With HSE, we obtain for Sr vacancy in Sr2CaWO6 (P21/c) a (+/2+) charge transition level above the VBM of 0.88 eV and a (+/2+) charge transition level below the CBM of 3.75 eV. Calculations on a missing Zr atom neighboring a missing O atom in monoclinic HZO (#7) (ordered alloy) with HSE (remark: the host may rearrange around v_O–v_Zr(+2); a lower state of v_O–v_Zr(+2) may be missing; the host may rearrange around v_O–v_Zr(+1)) yield a (+/2+) charge transition level above the VBM of 1.31 eV and a (+/2+) charge transition level below the CBM of 4.27 eV. Calculations on S at the P position neighboring a P-on-In antisite in indium phosphide with HSE (remark: at or just beyond a band edge in HSE06) yield a (+/2+) charge transition level above the VBM of 0.00 eV and a (+/2+) charge transition level below the CBM of 1.35 eV. Calculations on a H interstitial in tetragonal Sr3Sc2O6 (#139) with r²SCAN with HSE06 band edges yield a (-/+) charge transition level above the VBM of 2.26 eV and a (-/+) charge transition level below the CBM of 1.79 eV.